Calculated properties

LDA predicts that the Ru-Ni-Al compound RuNiAl$_{6}$ (P-6m2) has an electronic DOS in a window of about ±0.2 eV centered on the Fermi energy of 0.347 states/eV per atom, a Hill-averaged shear modulus G$_{H}$ of 44.94 GPa, a Young's modulus (Voigt–Reuss–Hill average) of 121.8 GPa, a C$_{11}$ of 207.8 GPa, a C$_{12}$ of 167.6 GPa and a C$_{13}$ of 53.42 GPa.

rSCAN gives hexagonal close-packed Ir (10-10) (14.1 Å film) an electronic DOS in a window of about ±0.2 eV centered on the Fermi energy of 1.265 states/eV per atom.

PW91 gives the (001) surface of nickel tin antimonide Ni$_{3}$Sn$_{2}$Sb$_{2}$ (C2/m) (10.2 Å film) an electronic DOS in a window of about ±0.2 eV centered on the Fermi energy of 0.559 states/eV per atom.

PBE gives the Zr-Ag compound Zr$_{2}$Ag (I4/mmm) an electronic DOS in a window of about ±0.2 eV centered on the Fermi energy of 0.639 states/eV per atom and a mean Fermi velocity ⟨v$_{F}$⟩ of 4.211 10⁵ m/s.

RPBE gives a (100) surface slab of titanium nickel silicide TiNiSi$_{2}$ (about 8 Å thick (on the ordered crystal's own axes)) an electronic DOS in a window of about ±0.2 eV centered on the Fermi energy of 0.469 states/eV per atom.

PBEsol gives the (001) surface of RuCo6 (C2/m) (16.4 Å film) an electronic DOS in a window of about ±0.2 eV centered on the Fermi energy of 1.473 states/eV per atom, a spin polarisation in the vicinity of the Fermi level of -31.88 % and a largest atomic spin magnetic moment of 1.827 Bohr magnetons.

PBEsol gives the (101) surface of Fe-Mn compound FeMn (P4/mmm) (7.9 Å film) (remark: doubtful) an electronic DOS in a window of about ±0.2 eV centered on the Fermi energy of 1.401 states/eV per atom.

PBE predicts that the (101) surface of Pd-Pb compound PdPb$_{2}$ (I4/mcm) (11.1 Å film) has an electronic DOS in a window of about ±0.2 eV centered on the Fermi energy of 0.476 states/eV per atom.

PW91 predicts that the (11-20) surface of Pt-Cu compound PtCu (P-6m2) (5.5 Å film) (remark: doubtful) has an electronic DOS in a window of about ±0.2 eV centered on the Fermi energy of 0.709 states/eV per atom.

PBEsol predicts that D022 TiAl$_{3}$ (100) (7.6 Å film) has an electronic DOS in a window of about ±0.2 eV centered on the Fermi energy of 0.741 states/eV per atom.

vdW-DF-cx predicts that the (11-20) surface of Ni-Pt compound NiPt (P-6m2) (5.4 Å film) has an electronic DOS in a window of about ±0.2 eV centered on the Fermi energy of 1.951 states/eV per atom, a spin polarisation in the vicinity of the Fermi level of -66.74 % and a largest atomic spin magnetic moment of 0.877 Bohr magnetons.

r²SCAN gives C2 Ge1 Si3 (100) (I-4m2) (4.9 Å film) an electronic DOS in a window of about ±0.2 eV centered on the Fermi energy of 0.278 states/eV per atom.

PBE predicts that the (100) surface of zirconium nickel silicide ZrNiSi$_{2}$ (Pmn2$_{1}$) (7.7 Å film) has an electronic DOS in a window of about ±0.2 eV centered on the Fermi energy of 0.360 states/eV per atom.

LDA gives As1 Ga5 N2 P2 (R3m) an electronic DOS in a window of about ±0.2 eV centered on the Fermi energy of 0.061 states/eV per atom.

PBEsol predicts that MnFeTe2 (P-3m1) has an electronic DOS in a window of about ±0.2 eV centered on the Fermi energy of 0.523 states/eV per atom, a spin polarisation in the vicinity of the Fermi level of 20.19 %, a largest atomic spin magnetic moment of 3.429 Bohr magnetons, a Hill-averaged shear modulus G$_{H}$ of 45.28 GPa, a Young's modulus (Voigt–Reuss–Hill average) of 113.7 GPa and a C$_{11}$ of 135.9 GPa.

r²SCAN predicts that zinc-blende TaC (110) (17.0 Å film) has an electronic DOS in a window of about ±0.2 eV centered on the Fermi energy of 0.318 states/eV per atom.

PBE predicts that a (0001) film of RuIr (about 9 Å thick ({0001} on the underlying hexagonal axes), with Ag for the outermost Ir) (remark: doubtful: the average over energy may be far from the value at the Fermi level itself, and can even change the other way) has an electronic DOS in a window of about ±0.2 eV centered on the Fermi energy of 0.887 states/eV per atom.

LDA predicts that the (110) surface of tin silicide Sn$_{3}$Si (I-42d) (11.2 Å film) has an electronic DOS in a window of about ±0.2 eV centered on the Fermi energy of 0.374 states/eV per atom.

r²SCAN predicts that the (11-20) surface of Lu-Th-Al compound LuThAl$_{6}$ (P-6m2) (9.4 Å film) has an electronic DOS in a window of about ±0.2 eV centered on the Fermi energy of 0.486 states/eV per atom.

LDA predicts that the (100) surface of tantalum molybdenum nitride TaMoN (P4/nmm) (7.7 Å film) has an electronic DOS in a window of about ±0.2 eV centered on the Fermi energy of 0.652 states/eV per atom.

PBE gives α-Hf an electronic DOS in a window of about ±0.2 eV centered on the Fermi energy of 0.797 states/eV per atom.

PBE gives a (111) film of Ag (about 9 Å thick, with Cu for the outermost Ag) an electronic DOS in a window of about ±0.2 eV centered on the Fermi energy of 0.303 states/eV per atom.

PBEsol gives full-Heusler Co$_{2}$MnGa (110) (6.0 Å film) an electronic DOS in a window of about ±0.2 eV centered on the Fermi energy of 0.984 states/eV per atom, a spin polarisation in the vicinity of the Fermi level of -2.06 % and a largest atomic spin magnetic moment of 3.056 Bohr magnetons.

PBEsol gives the (100) surface of lanthanum nickel germanide LaNi$_{2}$Ge$_{2}$ (I4/mmm) (4.2 Å film) (remark: doubtful) an electronic DOS in a window of about ±0.2 eV centered on the Fermi energy of 0.870 states/eV per atom.

PBEsol gives B2 NiAl (110) (4.1 Å film) an electronic DOS in a window of about ±0.2 eV centered on the Fermi energy of 0.739 states/eV per atom.

RPBE predicts that the (100) surface of NbMo2 (Fmmm) (4.8 Å film) has an electronic DOS in a window of about ±0.2 eV centered on the Fermi energy of 1.442 states/eV per atom.

LDA gives the (110) surface of rock-salt TiN (Fm-3m) (6.0 Å film) an electronic DOS in a window of about ±0.2 eV centered on the Fermi energy of 0.506 states/eV per atom.

PW91 predicts that the (101) surface of cobalt nickel silicide CoNiSi$_{4}$ (P4/mmm) (6.2 Å film) (remark: doubtful) has an electronic DOS in a window of about ±0.2 eV centered on the Fermi energy of 0.239 states/eV per atom.

LDA predicts that the (110) surface of Fe-Ga compound FeGa (Pm-3m) (6.1 Å film) has an electronic DOS in a window of about ±0.2 eV centered on the Fermi energy of 1.357 states/eV per atom, a spin polarisation in the vicinity of the Fermi level of -57.18 % and a largest atomic spin magnetic moment of 2.107 Bohr magnetons.

PBEsol gives the (110) surface of Sc-Ga compound ScGa (Pm-3m) (4.7 Å film) an electronic DOS in a window of about ±0.2 eV centered on the Fermi energy of 1.047 states/eV per atom.

PBE gives As1 B1 In1 N1 (R3m) an electronic DOS in a window of about ±0.2 eV centered on the Fermi energy of 0.033 states/eV per atom.

optB86b-vdW gives B19 WIr (001) (9.7 Å film) an electronic DOS in a window of about ±0.2 eV centered on the Fermi energy of 0.854 states/eV per atom.